R-3 La4Ti3O12(0001) on P42/mnm MgF2(101), fit 2 by r2SCAN+rVV10 with HSE06 band edges => VBO (film relative to the substrate) 3.87 eV, CBO (film relative to the substrate) -1.26 eV
MgCl2(0001) [P-3m1]/AlF3(0001) [R-3c] junction by r2SCAN+rVV10 with HSE06 band edges => VBO (film relative to the substrate) 5.51 eV, CBO (film relative to the substrate) 1.76 eV